We ran r2SCAN+rVV10 on ScLuBr4Cl2 in C2/m and found that its modulus of elasticity in shear is 11 GPa and its Young's modulus (Y) is 29 GPa.
We ran r²SCAN on Ni3CoSi8 in I4/mmm and found that its modulus of elasticity in shear is 89 GPa and its Young's modulus (Y) is 228 GPa.
When Cr4O5S in P321 is calculated with r2SCAN+U, the modulus of elasticity in shear is 108 GPa and the Young's modulus (Y) is 274 GPa.
We ran r2SCAN+rVV10 on ordered In0.5Ga0.5S in Pnma and found that its modulus of elasticity in shear is 23 GPa and its Young's modulus (Y) is 56 GPa.
When RhCoP in F-43m is calculated with r²SCAN, the modulus of elasticity in shear is 95 GPa and the Young's modulus (Y) is 252 GPa.
When Cu3Au3Ta2Te8 in R3m is calculated with r2SCAN+rVV10, the modulus of elasticity in shear is 21 GPa and the Young's modulus (Y) is 52 GPa.
When Bi3SbS6 in P21 is calculated with r2SCAN+rVV10, the modulus of elasticity in shear is 15 GPa and the Young's modulus (Y) is 38 GPa.
We ran r²SCAN on Ca2YN2 in P-3m1 and found that its modulus of elasticity in shear is 24 GPa and its Young's modulus (Y) is 64 GPa.
When Nb2TiC3 in I4/mmm is calculated with r²SCAN, the modulus of elasticity in shear is 213 GPa and the Young's modulus (Y) is 516 GPa.
When Cs4SeCl2 in Cmmm is calculated with r²SCAN, the modulus of elasticity in shear is 4 GPa and the Young's modulus (Y) is 9 GPa.
We ran r2SCAN+rVV10 on Lu2PSe in I41/amd and found that its modulus of elasticity in shear is 66 GPa and its Young's modulus (Y) is 160 GPa.
When rhodonite (manganese metasilicate) in P-1 is calculated with r2SCAN+U, the modulus of elasticity in shear is 45 GPa and the Young's modulus (Y) is 118 GPa.